Computed values

Pd9WMg2 in P4/mmm, tetragonal, Al_Mg defect, substituted fraction x = 1/8 by r²SCAN → ΔE_sub -0.6 eV
MgLaCuZn in F-43m, Ag substituting for Mg, 1 in 8 by GGA-PBEsol → ΔE_sub 0.4 eV
Cu4AuLa2Si3 in C222, orthorhombic, Ga_Si defect (4-fold site), substituted fraction x = 1/9 by r²SCAN → ΔE_sub -0.1 eV
Al5BN3As3 in P3m1, trigonal, P_N defect (site 1 of 3), substituted fraction x = 1/12 by SevenNet-l3i5 (machine-learned potential) (remark: doubtful: it relaxed to a cell whose proportions differ from the given one's by over 8%) → ΔE_sub 1.3 eV
Mn4MgO8 in C2, monoclinic, S_O defect (site 4 of 4), substituted fraction x = 1/16 by HSE06 (remark: doubtful: it includes the strain energy of another functional's geometry) → ΔE_sub 3.0 eV
Ga2Ru3La5 in I213, cubic, In_Ga defect, substituted fraction x = 1/8 by GGA-PBEsol → ΔE_sub 0.4 eV
BiTeO4 in P1, triclinic, Se_Te defect (3-fold site), substituted fraction x = 1/8 by GGA-PBEsol → ΔE_sub 1.0 eV
Ga6P2AsSb3 in P3m1, trigonal, Si_Sb defect (site 2 of 3), substituted fraction x = 1/9 by vdW-DF (remark: doubtful: it includes the strain energy of another functional's geometry) → ΔE_sub 0.5 eV
AlZnSiN3 in P1, triclinic, Pb_Al defect, substituted fraction x = 1/6 by HSE06 (remark: doubtful: it includes the strain energy of another functional's geometry) → ΔE_sub 7.4 eV
SnSb2Te4 in R-3m, rhombohedral, Pb_Sn defect, substituted fraction x = 1/4 by r2SCAN+rVV10 → ΔE_sub -0.3 eV
Al2InB2As5 in Cm, monoclinic, Pb_Al defect (site 2 of 2), substituted fraction x = 1/6 by r²SCAN → ΔE_sub 2.7 eV
LaTaN2O in Pmc21, Ca substituting for La (8-fold site), 1 in 8 by r2SCAN+D3(BJ) → ΔE_sub 2.7 eV
FrRb4H5 in Immm, O substituting for H (site 1 of 3), 1 in 15 by r²SCAN → ΔE_sub -1.3 eV
Zn4Cu3Ru in P4/mmm, tetragonal, Al_Zn defect, substituted fraction x = 1/16 by PET-OMat-S (machine-learned potential) → ΔE_sub -0.6 eV
hexagonal moly disilicide, Sn_Si defect, substituted fraction x = 1/18 by WC (remark: doubtful: it includes the strain energy of another functional's geometry) → ΔE_sub 1.9 eV
chalcopyrite ZnGeAs2 in I-42d, Ni substituting for Ge, 1 in 8 by SevenNet-l3i5 (machine-learned potential) → ΔE_sub 0.7 eV
Mg2AuZn3 in R-3m, Cu substituting for Mg, 1 in 8 by GGA-PBEsol (remark: doubtful) → ΔE_sub 0.7 eV
Na2Ge3P3 in P-1, Mg substituting for Na (12-fold site), 1 in 8 by r²SCAN → ΔE_sub 1.5 eV
YZr2Zn9 in C2/m, Nb substituting for Zr, 1 in 6 by r²SCAN → ΔE_sub 0.5 eV
pyrochlore potassium niobium oxide, Zr_Nb defect, substituted fraction x = 1/8 by BEEF-vdW (remark: doubtful: it includes the strain energy of another functional's geometry) → ΔE_sub 0.5 eV
In2ZnY in P4/mmm, tetragonal, Sc_Y defect, substituted fraction x = 1/8 by GGA-PBEsol → ΔE_sub 0.3 eV
In4NPAs2 in Pmm2, orthorhombic, Ge_P defect, substituted fraction x = 1/4 by PET-OMat-S (machine-learned potential) → ΔE_sub 1.2 eV
nickel(IV) oxide (NiO2), F_O defect in a sheet, substituted fraction x = 1/24 by r2SCAN+rVV10 → ΔE_sub -0.8 eV
ordered InAs0.25Sb0.75 in P-1, triclinic, S_As defect, substituted fraction x = 1/4 by HSE06 → ΔE_sub -1.0 eV
Sn2Pb4STe5 in P3m1, trigonal, I_Te defect (site 3 of 5), substituted fraction x = 1/20 by r2SCAN+SOC (remark: doubtful: it includes the strain energy of another functional's geometry) → ΔE_sub -0.2 eV
Ni3IrHf2Si4 in P-4m2, tetragonal, Co_Ni defect (8-fold site), substituted fraction x = 1/12 by SOGGA → ΔE_sub -0.1 eV
β-zirconium monosilicide, Mn_Si defect, substituted fraction x = 1/12 by SevenNet-0 (machine-learned potential) → ΔE_sub 1.5 eV
CuSc4YS8 in R3m, rhombohedral, As_S defect (next to 1 Cu and 3 Sc), substituted fraction x = 1/16 by BEEF-vdW (remark: doubtful: it includes the strain energy of another functional's geometry) → ΔE_sub 2.7 eV
HfCo2Si2 in I4/mmm, tetragonal, Nb_Si defect, substituted fraction x = 1/10 by SevenNet-0 (machine-learned potential) → ΔE_sub 2.6 eV
gamma-nickel(II) orthosilicate, Ag_Si defect, substituted fraction x = 1/4 by optPBE-vdW (remark: doubtful: it includes the strain energy of another functional's geometry) → ΔE_sub 7.2 eV
CuAgHf2 in P4mm, tetragonal, Ni_Ag defect, substituted fraction x = 1/8 by optB88-vdW (remark: doubtful: it includes the strain energy of another functional's geometry) → ΔE_sub -0.4 eV
Zn4Hg3CdTe8 in Pmm2, orthorhombic, In_Hg defect (site 2 of 2), substituted fraction x = 1/6 by r2SCAN+SOC (remark: doubtful: it includes the strain energy of another functional's geometry) → ΔE_sub 0.3 eV